CoFr3Br5 [I4/mcm, No. 140]
functional: r2SCAN+U+rVV10
NN Co–Br separation: 2.41 angstrom
NN Fr–Br separation: 3.62 angstrom

HfRbCsBr6 [P-31c, No. 163]
functional: r2SCAN+rVV10
NN Hf–Br separation: 2.61 angstrom
NN Rb–Br separation: 3.44 angstrom
NN Cs–Br separation: 3.54 angstrom

PaHIBr [R3m, No. 160]
functional: r2SCAN+rVV10
NN Pa–H separation: 2.26 angstrom
NN Pa–Br separation: 3.04 angstrom
NN H–I separation: 3.18 angstrom

CuLaSiN [P4/nmm, No. 129]
functional: r²SCAN
NN Si–N separation: 1.76 angstrom
NN Cu–Si separation: 2.35 angstrom
NN La–N separation: 2.46 angstrom

In4Zn2Sc3 [C2/m, No. 12]
functional: r²SCAN
NN Zn–In separation: 2.62 angstrom
NN Sc–In separation: 3.09 angstrom

Mn3SbO8 [P63mc, No. 186]
functional: r2SCAN+U
NN Mn–O separation: 1.90 angstrom
NN Sb–O separation: 1.97 angstrom

GaPOSe3 [P1]
functional: r²SCAN
NN P–O separation: 1.55 angstrom
NN Ga–O separation: 1.92 angstrom
NN P–Se separation: 2.21 angstrom

Hf2CSb [R-3m, No. 166]
functional: r²SCAN
NN Hf–C separation: 2.30 angstrom
NN Hf–Sb separation: 3.02 angstrom